Within HISS, Cl_O in amorphous In-Ga oxide (In:Ga = 1:1) (O site with bonds to Ga (1.88, 1.90 Å) and In (2.18 Å) before defect formation, εF at the CBM, μ = ½E(Cl2) and ½E(O2)) (remark: a learned potential made the glass; not checked against measurements; one site in one model; may include the glass's own relaxation) is found to have an E_form, charge state +1 of 2.85 eV and an E_form, charge state -1 of 3.80 eV.
N on O's site in amorphous InGaZnO4 (at an O site originally bonded to In at 2.06 Å, Zn at 2.16 Å, In at 2.21 Å, In at 2.24 Å, Fermi level at the conduction band minimum, against ½N2 and ½O2) was studied in r2SCAN (remark: a learned potential made the glass; not checked against measurements, and a related check on crystals missed; one site in one model; includes a lasting rearrangement of the glass), where its E_form, charge state -1 equals 4.01 eV.
Within RPBE//rev-vdW-DF2, the MoO((CH3)3CN) adsorbate on Mo(321) (remark: the same calculation in rev-vdW-DF2 missed its lab check) is found to have an E_form (ref. Mo(s), CH4(g), NH3(g), H2O(g), H2(g)) of 1.63 eV.
Within r²SCAN+rVV10//rev-vdW-DF2, SiHF adsorbed on the NiSi (010) facet terminated by nickel and silicon (b axis shortest, c axis longest) (remark: the same calculation in rev-vdW-DF2 missed its lab check) is found to have an E_f [HF(g)/SiH4(g)/H2(g) reference] of -2.54 eV.
adsorbed Ta(CH3OH)(NH2) on ε-TaN(10-11) (N termination) was studied in r²SCAN+rVV10//rev-vdW-DF2 (remark: the same calculation in rev-vdW-DF2 missed its lab check), where its E_form (ref. Ta(s), CH4(g), H2O(g), NH3(g), H2(g)) equals -0.79 eV.
PH adsorbed on the Si-terminated (10-11) surface of hexagonal MoSi2 was studied in optB88-vdW//rev-vdW-DF2 (remark: the same calculation in rev-vdW-DF2 missed its lab check), where its formation energy referenced to gas-phase PH3 and H2 equals -0.92 eV.
CH2NC(CH3)NC adsorbed on Ir(111) was studied in rev-vdW-DF2 (remark: this method missed its lab check), where its E_f [CH4(g)/NH3(g)/H2(g) reference] equals 3.95 eV.
Within r²SCAN+rVV10//rev-vdW-DF2, Ru(acac)2 on Ru(0001) (acac: acetylacetonate) (remark: the same calculation in rev-vdW-DF2 missed its lab check) is found to have a formation energy w.r.t. Ru(s) + CH4(g) + H2O(g) + H2(g) of 9.16 eV.
Within r2SCAN, missing O atom near the interface of amorphous Al2O3 with amorphous InGa3Zn2O8 (z = 1.6 Å into a-InGa3Zn2O8 (z = 0 at interface 2), bonding neighbors: 1 Ga, 2 Zn, EF = 0 at the a-InGa3Zn2O8 VBM, O2 molecules as chemical potential reference) (remark: one site in one model; not checked against measurements) is found to have an E_form(q = 0) of 3.72 eV.
an interstitial H2O (molecular or as 2 OH) in a-In-Ga-Zn-O with In:Ga:Zn = 3:2:1 (at a site beside a void where it rests at charge 0 as two hydroxyls, with O bonded to Ga at 1.92 Å, In at 2.19 Å, In at 2.40 Å, and O bonded to In at 2.07 Å, In at 2.13 Å, Fermi level at the conduction band minimum, against water vapour) was studied in r2SCAN (remark: a learned potential made the glass; not checked against measurements, and a related check on crystals missed; without dispersion; one site in one model), where its E_form, charge state 0 equals -1.51 eV.
Within DD-PBE0, interstitial N2 in amorphous In-Zn-O (In:Zn = 1:1) (site beside a cavity, molecular N2 when q = 0, no metal–N bond at either end, n-type limit with EF at the CBM, vs. N2 gas) (remark: a learned potential made the glass; not checked against measurements; without dispersion; one site in one model) is found to have an E_form, charge state 0 of 1.14 eV.
SiH adsorbed on Cu(111) was studied in RPBE//rev-vdW-DF2 (remark: the same calculation in rev-vdW-DF2 missed its lab check), where its formation energy referenced to gas-phase SiH4 and H2 equals 0.30 eV.
Within HSE06, missing N atom near the interface of amorphous Al2O3 with amorphous Si3N4 (z = 0.2 Å into a-Si3N4 (z = 0 at interface 2), bonding neighbors: 2 Al, 2 Si, EF = 0 at the a-Si3N4 VBM, N2 molecules as chemical potential reference) (remark: one site in one model; not checked against measurements) is found to have an E_form(q = +1) of 2.23 eV, an E_form(q = 0) of 3.88 eV and an E_form(q = -1) of 6.10 eV.
adsorbed CH3C on W(110) was studied in optB88-vdW//rev-vdW-DF2 (remark: the same calculation in rev-vdW-DF2 missed its lab check), where its formation energy referenced to gas-phase CH4 and H2 equals 0.48 eV.
Within RPBE//rev-vdW-DF2, Ni(CH2CHCH2)Cp adsorbed on Si-terminated NiSi2(111) precovered with 5.2 I per nm² (1.15 nm² cell) (remark: the same calculation in rev-vdW-DF2 missed its lab check on clean surfaces) is found to have a formation energy (against Ni(CH2CHCH2)Cp(g)) of 0.40 eV.
adsorbed RuCl(CO)3 on the Ru/Si-terminated (110) surface of CsCl-type RuSi was studied in RPBE//rev-vdW-DF2 (remark: the same calculation in rev-vdW-DF2 missed its lab check; some starts fell apart, so it may be short-lived), where its E_form (ref. Ru(s), CH4(g), H2O(g), HCl(g), H2(g)) equals 5.00 eV.